First-principles data

formula  symmetry  functional  remark  formation energy from the elements [eV atom⁻¹]
C2Se2SnTi3  P3m1  LAK  doubtful: it includes the strain energy of another functional's geometry  -0.6